{"formula": "monoclinic InGa2BAs3P", "sg": "Cm", "xc": "hybrid DFT (HSE06)", "calculated bandgap energy [eV]": 0.7}
{"formula": "Mg2Si", "sg": "Fm-3m", "case": "+1.2% uniaxial strain along [001]", "xc": "hybrid DFT (HSE06)", "calculated smallest direct gap [eV]": 2.455, "E(ε) − E(0) [meV per atom]": 1.118, "uniaxial stress (+ tensile, − compressive) [GPa]": 1.404, "experimental value": "unstrained Mg2Si (antifluorite, Fm-3m): smallest direct gap 2.27 eV (E0 transition at k = 0, tentative assignment, electroreflectance)"}
{"formula": "tetragonal TiAu4", "sg": "I4/m", "case": "under uniaxial strain of +1.5% in the [100] direction, other dimensions fixed", "xc": "EAM (force field)", "lowest optical-branch frequency at the BZ center (negative for an imaginary mode) [1/cm]": 67.83}
{"formula": "zinc-blende ZnSe", "sg": "F-43m", "case": "-2% biaxial strain in the (110) plane", "xc": "PET-MAD-S 1.6 (machine-learned potential)", "E(ε) − E(0) [meV per atom]": 6.971, "mean biaxial stress (tension positive) [GPa]": -2.496}
{"formula": "tetragonal Au4GeBi2S", "sg": "I4/mmm", "xc": "hybrid DFT (HSE06)", "formation energy [eV atom⁻¹]": 0.2}
{"formula": "Ba3Sr3P3ICl2", "sg": "Cm", "xc": "DFT-PBEsol", "transverse wave speed cT in a polycrystalline solid [km/s]": 2.063, "elastic Debye temperature θD [K]": 212.7}
{"formula": "orthorhombic KH2I", "sg": "Pmmn", "xc": "PBEsol+D3(BJ)", "remark": "doubtful: it includes the strain energy of another functional's geometry", "formation energy [eV atom⁻¹]": -0.9}
{"formula": "tetragonal MnRe3Ga4Si4", "sg": "I4mm", "case": "under uniaxial strain of +3% in the [110] direction, other dimensions fixed", "xc": "DFT-PBEsol", "E(ε) − E(0) [meV per atom]": 13.00, "uniaxial stress (+ tensile, − compressive) [GPa]": 10.31}
{"formula": "monoclinic ZnAl2SiN4", "sg": "Pm", "xc": "PET-MAD-S 1.6+D3(BJ) (machine-learned potential)", "lowest optical-branch frequency at the BZ center (negative for an imaginary mode) [1/cm]": 164.6}
{"formula": "tetragonal Sc2NiPtSb2", "sg": "P-4m2", "xc": "hybrid DFT (HSE06)", "calculated bandgap energy [eV]": 0.2}
{"formula": "zinc-blende BeS", "sg": "F-43m", "case": "+2% uniaxial strain along [001]", "xc": "DFT-PBEsol", "calculated bandgap energy [eV]": 2.8, "experimental value": "unstrained BeS (F-43m): band gap 5.5 eV"}
{"formula": "cubic Rb2LiYI6", "sg": "Fm-3m", "case": "in the Cs2LiYI6 lattice", "xc": "WC", "remark": "without LO-TO splitting", "top zone-centre optical mode [1/cm]": 241}
{"formula": "FrInTe2", "sg": "P63/mmc", "xc": "DFT-PBEsol", "formation energy [eV atom⁻¹]": -0.5}
{"formula": "monoclinic AuAg4Sn", "sg": "C2/m", "xc": "PBEsol+SOC", "DOS within ~0.2 eV of EF [states/eV per atom]": 0.283}
{"formula": "tetragonal TiPtNiZn", "sg": "I-4m2", "xc": "hybrid DFT (HSE06)", "calculated bandgap energy [eV]": 0.0}
{"formula": "trigonal SnGe7C4", "sg": "P3m1", "xc": "PET-MAD-S 1.6 (machine-learned potential)", "average volume per atom [Å³/atom]": 16}
{"formula": "LaSc3S4", "sg": "Pm-3m", "case": "-0.75% biaxial strain in the (001) plane", "xc": "DFT-PBEsol", "average volume per atom [Å³/atom]": 19}
{"formula": "rhombohedral InB4P5", "sg": "R3m", "xc": "hybrid DFT (HSE06)", "calculated bandgap energy [eV]": 0.0}
{"formula": "ZrMo2SiC4", "sg": "P3m1", "xc": "DFT (r2SCAN)", "formation energy [eV atom⁻¹]": 0.0}
{"formula": "tetragonal CoNiHg2", "sg": "P4/mmm", "xc": "PBEsol+DMFT", "largest lasting magnetic moment of any d shell in the paramagnetic regime [μ_B]": 0.958, "largest unscreened (instantaneous) d-shell local moment [μ_B]": 1.584, "mass enhancement m*/m": 2.685}
{"formula": "tetragonal La3Hg2", "sg": "I4/mmm", "xc": "DFT-PBEsol", "calculated bandgap energy [eV]": 0.0}
{"formula": "tetragonal Cd3Zn2Te5", "sg": "I-4m2", "xc": "DFT (LDA)", "hole effective mass (harmonic mean over directions) [m₀]": 0.124}
{"formula": "hexagonal CoGa2Al6", "sg": "P-62m", "xc": "DFT (LDA)", "formation energy [eV atom⁻¹]": -0.2}
{"formula": "hexagonal Ba3NAs", "sg": "P63/mmc", "xc": "DFT (r2SCAN)", "average volume per atom [Å³/atom]": 31}
{"formula": "La3SbBi2", "sg": "Immm", "xc": "DFT (r2SCAN)", "lattice parameter a [Å]": 4.686, "b lattice parameter [Å]": 6.629, "c lattice constant [Å]": 14.06, "calculated density [g/cm3]": 7.272, "mean nearest-neighbour distance [Å]": 3.301, "average distance from Bi to its 6 nearest neighbors [Å]": 3.323}
{"formula": "SrZnOTe", "sg": "P63mc", "case": "-1.5% biaxial strain in the (10-10) plane", "xc": "DFT-PBEsol", "E(ε) − E(0) [meV per atom]": 2.876, "mean biaxial stress (tension positive) [GPa]": -1.373}
{"formula": "orthorhombic OsB2", "case": "+2% biaxial strain in (001), no Poisson relaxation", "xc": "HSEsol", "DOS within ~0.2 eV of EF [states/eV per atom]": 0.132, "E(ε) − E(0) [meV per atom]": 17.38, "mean biaxial stress (tension positive) [GPa]": 14.83}
{"formula": "trigonal Rh2In3", "sg": "P-3m1", "case": "at 4 gigapascals", "xc": "vdW-DF-cx", "DOS within ~0.2 eV of EF [states/eV per atom]": 0.623}
{"formula": "tetragonal Lu2TiNbGe2", "sg": "P-4m2", "xc": "hybrid DFT (HSE06)", "calculated bandgap energy [eV]": 0.0}
{"formula": "Ba2ScAsO6", "sg": "Fm-3m", "xc": "SOGGA", "VRH Poisson's ratio": 0.233, "longitudinal wave speed cL in a polycrystal [km/s]": 6.859, "transverse wave speed cT in a polycrystalline solid [km/s]": 4.047, "elastic Debye temperature θD [K]": 573.7}
{"formula": "tetragonal Sc2InN3", "sg": "I4/mmm", "case": "(001) in-plane biaxial strain of +1.5%", "xc": "DFT (LDA)", "E(ε) − E(0) [meV per atom]": 6.037, "mean biaxial stress (tension positive) [GPa]": 5.839}
{"formula": "hexagonal SiSn", "sg": "P63mc", "case": "(0001) in-plane biaxial strain of -1%", "xc": "PET-OMAD-S (machine-learned potential)", "lowest optical-branch frequency at the BZ center (negative for an imaginary mode) [1/cm]": 25.86}